When the (01-11) surface of MgCd2As2 (P-3m1) is calculated with r2SCAN+rVV10, the E_surf is 0.73 J m⁻². We ran PBEsol on the (001) surface of Ba2Pd (I41/amd) and found that its E_surf is 0.42 J m⁻². We ran r2SCAN+rVV10 on the (511) surface of PbTe2 (Pa-3) (remark: may be polar) and found that its E_surf is 0.34 J m⁻². When the (11-24) surface of MgAlB4 (P6/mmm) is calculated with r²SCAN, the E_surf is 2.10 J m⁻². We ran r²SCAN on the (001) surface of stannite Ag2ZnSiSe4 (I-42m) and found that its E_surf is 0.36 J m⁻². We ran r²SCAN on the (010) surface of Li3MgGeP3 (Cc) and found that its E_surf is 0.49 J m⁻². When the (111) surface of Li5Cd4SnSb3 (P-42m) is calculated with r²SCAN, the E_surf is 0.38 J m⁻². We ran r²SCAN on the (41-50) surface of Ga3SiAs3 (R3) and found that its E_surf is 0.80 J m⁻². We ran r2SCAN+U on the (10-14) surface of Ni2O3 (R-3) and found that its E_surf is 1.53 J m⁻². We ran r²SCAN on the (101) surface of Ba2LaGaO5 (P21/c) and found that its E_surf is 0.91 J m⁻². When the (001) surface of B-type gadolinium pyrosilicate is calculated with r²SCAN, the E_surf is 0.90 J m⁻². When the (021) surface of Bi14O20(SO4) (Cm) is calculated with r²SCAN, the E_surf is 0.26 J m⁻². When the (010) surface of Cu2Be13Te14 (Pm) is calculated with r²SCAN, the E_surf is 0.49 J m⁻². We ran r²SCAN on the (11-1) surface of SiTe2O8 (P2/c) and found that its E_surf is 1.10 J m⁻². We ran PBEsol on the (20-1) surface of La2Si2ON4 (P21) and found that its E_surf is 1.15 J m⁻². When the (2-1-11) surface of Nb19Ge5 (P-3) is calculated with r²SCAN, the E_surf is 2.26 J m⁻². We ran r²SCAN on the (001) surface of tetragonal dimolybdenum nitride and found that its E_surf is 1.96 J m⁻². When the (10-11) surface of Mg3W2Mo3N10 (P63/mmc) is calculated with r²SCAN (remark: may be polar), the E_surf is 2.94 J m⁻². We ran r²SCAN on the (100) surface of Ac2Be2O5 (C2/c) and found that its E_surf is 1.11 J m⁻². We ran r2SCAN+rVV10 on the (210) surface of HfSn2S4 (Pbam) and found that its E_surf is 0.20 J m⁻². We ran r²SCAN on the (21-30) surface of FeZn3 (P63/mmc) and found that its E_surf is 1.26 J m⁻². When the (021) surface of TaNbFeOsSb2 (Pmm2) (non-spin-polarized) is calculated with r²SCAN (remark: may be polar), the E_surf is 2.20 J m⁻². We ran PBEsol on the (105) surface of CaCo2Si2 (I4/mmm) (non-spin-polarized) and found that its E_surf is 1.71 J m⁻². When the (1-10) surface of SrOs3RhB4 (P-1) is calculated with r²SCAN, the E_surf is 1.78 J m⁻².